Calculated properties

Crystal, Space group, Case, Method, Remark, Computed energy gap [eV], observed
ordered TiSSe0.5Te0.5, "P3m1, #156", -, LDA, -, 0.0, -
ordered In0.5Al0.5N, "Pmn21, #31", "biaxial ε∥ = +3%, (001) plane", HSE06, -, 2.0, "In0.5Al0.5N (alloy, wurtzite, P63mc): optical gap = 2.56 eV (film, sputtered on sapphire, degenerate n-type 10^20-10^21 cm-3, Burstein-Moss shifted)"
InScZnO4, "R3m, #160", [11-20] axis strained uniaxially by +1%, PBEsol, -, 1.8, -
O1-nickel dioxide, "P-3m1, #164", "biaxial ε∥ = +0.75%, (0001) plane", HSE06, -, 2.3, -
carbon, -, "two-dimensional crystal, in-plane εxx = εyy = +0.8%", SCC-DFTB+LJ (tight binding), -, 0.0, -
GeSi2O6, "C222, #21", -, HSE06, -, 6.6, -
BaCd3Te4, "Pm-3m, #221", -, PBEsol, -, 0.0, -
quartz-type gallium orthoarsenate, -, -, PBE0@PBE, -, 5.6, -
tetragonal lead titanium oxide, "P4mm, #99", "biaxial ε∥ = +2%, (001) plane", PBEsol, -, 1.6, -
MgZnO2, Pm, +2% biaxial strain in the (010) plane, vdW-DF-cx, -, 1.6, "Mg0.5Zn0.5O (alloy): band gap = 4.5 eV (film, metastable solid solution)"
GeNBr, -, "two-dimensional crystal, lattice fixed to that of SnNBr", HSE06@PBE, -, 1.4, -
ordered Ge0.125Si0.875, "Cmm2, #35", -, HSE06, -, 0.8, -
Ga2Al3NAs4, "I-4m2, #119", -, LDA, -, 0.4, -
ε-iron monosilicide, "P213, #198", at 6 GPa, HSE06, "doubtful: the step to a band edge, which was taken from another method's bands, may not hold here", 1.4, "FeSi (P213) at ambient pressure: band gap = 0.04 eV (approximate value, correlation-induced gap)"
MgBe2P2, "P-3m1, #164", [11-20] axis strained uniaxially by -1.6%, HSE06@PBE, -, 1.1, -
Ga3SbN4, "Cm, #8", lattice fixed to that of Ga3AlN4, WC, -, 0.7, -
ordered GeS0.5Se0.5, -, "two-dimensional crystal, in-plane εxx = εyy = +1.2%", PBE, -, 1.5, -
WNi2Al, Fm-3m, at 8 GPa, PBEsol, -, 0.0, -
In2Ga5P2Sb5, "Cm, #8", -, PBEsol, -, 0.0, -
Hg3S2Se, P3m1, at 4 GPa, r2SCAN, -, 0.0, -
TaWSi2C4, P3m1, "-2.4% biaxial strain in the (0001) plane, other dimensions held", r2SCAN, -, 0.0, -
ordered Ba0.5Sr0.5ZrO3, "Amm2, #38", -1.5% biaxial (001) strain at constant perpendicular cell length, LDA, -, 3.3, -
hafnium orthosilicate, "P-3m1, #164", -, PBEsol, -, 4.0, HfSiO4 (amorphous): band gap = 6.0 eV
ScCdInO4, "R3m, #160", -, r2SCAN, -, 1.7, -
zinc-blende cadmium(II) sulfide, -, -, HSE06@PBE, -, 2.0, "band gap = 2.4 eV (zincblende, 300 K, direct)"
Sr3Ir2S7, "C2/m, #12", -, PBE, -, 0.0, -
SrAl2HfO6, "I-42m, #121", -, PBE, -, 3.3, -
SnCu5O6, P3m1, -, PBE, -, 0.0, -
strontium stannate, "P4/mbm, #127", "biaxial ε∥ = -0.75%, (001) plane", HSE06@PBE, -, 3.0, "unstrained SrSnO3 (perovskite, Pnma): optical gap = 4.06 eV"
NaAu3O2, "P-3m1, #164", -, MS2, -, 1.4, -
sodium hydrogen selenate, "P21/c, #14", lattice fixed to that of NaHSO4, PBE0@PBE, -, 6.7, -
ZrO2, P42/nmc, -, r²SCAN0, -, 6.9, band gap = 5.8 eV (tetragonal)